[r²SCAN] GaPOTeSe2 in P1: hole effective mass m_h* harmonically averaged over directions = 1.054 mₑ
[optB88-vdW] CsRbS2 in Pmc21: hole effective mass m_h* harmonically averaged over directions = 1.007 mₑ
[r2SCAN+SOC] CaIn2PbBr6 in R3: hole effective mass m_h* harmonically averaged over directions = 2.526 mₑ
[r2SCAN+rVV10] PbSi5C6 in C222: hole effective mass m_h* harmonically averaged over directions = 0.486 mₑ